{"formula": "MnSnSe4", "sg": "C2/m", "xc": "r2SCAN+rVV10", "N(EF) with SOC [per eV per atom]": 0.14}
{"formula": "Cs₃Sr₂UO₆", "sg": "C2/m", "xc": "HSE", "max. abs. magnetic moment per U atom (within atomic spheres) [μB]": 0.90}
{"formula": "Li₂PbIrO₆", "sg": "R3", "xc": "r²SCAN", "cell volume per atom [Å3/atom]": 10.8}
{"formula": "Ca₃Mg₁₁", "sg": "Immm", "xc": "r²SCAN", "C11 [GPa]": 57.9, "C12 [GPa]": 23.2, "C13 [GPa]": 19.2, "C22 [GPa]": 35.6, "C23 [GPa]": 29.3, "C33 [GPa]": 41.4}
{"formula": "LaAgSeS", "sg": "R3̄m", "xc": "HSE", "calculated bandgap [eV]": 2.57}
{"formula": "CaCu2O3", "sg": "Pmmn", "xc": "r²SCAN", "bulk modulus [GPa]": 74}
{"formula": "Sr₃(Se₂O₅)(SeO₃)Cl₂", "sg": "Pnma", "xc": "HSE", "calculated minimum direct band gap [eV]": 5.08, "calculated SOC-corrected band gap [eV]": 4.92}
{"formula": "K2Sr2UO6", "sg": "C2/m", "xc": "r²SCAN", "distance between the nearest uranium and oxygen atoms [angstrom]": 2.08, "distance between the nearest strontium and oxygen atoms [angstrom]": 2.47, "distance between the nearest potassium and oxygen atoms [angstrom]": 2.76}
{"formula": "Mg₁₆Al₁₂F", "sg": "Cm", "xc": "r²SCAN", "Al 3p electron count per atom (filled states)": 3.0, "centre of gravity of the occupied Al 3p states with respect to the Fermi energy [eV]": -3.12, "F 2p electron count per atom (filled states)": 5.7, "centre of gravity of the occupied F 2p states with respect to the Fermi energy [eV]": -8.64}
{"formula": "CuZnGaSe₃", "sg": "Cm", "xc": "r²SCAN", "Vzz(Cu) [×10²¹ V/m²]": 2.03, "Cu-site field-gradient asymmetry parameter": 0.41, "magnitude of CQ(Cu) [MHz]": 10.8, "highest nuclear quadrupole resonance frequency of copper [MHz]": 5.55, "Vzz(Zn) [×10²¹ V/m²]": 1.48, "Zn-site field-gradient asymmetry parameter": 0.91}
{"formula": "Mg₈RuIn₂", "sg": "Immm", "xc": "r²SCAN", "Vzz(Ru) [×10²¹ V/m²]": -4.71, "Ru-site field-gradient asymmetry parameter": 0.26, "magnitude of CQ(Ru) [MHz]": 52.4, "highest nuclear quadrupole resonance frequency of ruthenium [MHz]": 15.5, "Vzz(In) [×10²¹ V/m²]": -6.42, "In-site field-gradient asymmetry parameter": 0.51}
{"formula": "HfMnCo₂", "sg": "Fm3̄m", "xc": "r²SCAN", "D(EF) [per eV per atom]": 0.38}
{"formula": "PdSb₃Se₆", "sg": "P2₁/m", "xc": "r2SCAN+rVV10", "resistivity–mean free path product along the worst axis [×10⁻¹⁶ Ω m²]": 838}
{"formula": "Ti2O(PO4)2·2H2O", "sg": "P-1", "xc": "r²SCAN", "bulk modulus [GPa]": 51}
{"formula": "CaGa₂Al₄", "sg": "Cmmm", "xc": "r²SCAN", "E_f [eV/atom]": -0.23}
{"formula": "Nb2VMn5B2", "sg": "P4/mbm", "xc": "r²SCAN", "magnitude of CQ(V) [MHz]": 1.94, "highest nuclear quadrupole resonance frequency of vanadium [MHz]": 0.416, "Vzz(B) [×10²¹ V/m²]": -0.36, "B-site field-gradient asymmetry parameter": 0.03, "magnitude of CQ(B) [MHz]": 0.357, "highest nuclear quadrupole resonance frequency of boron [MHz]": 0.178}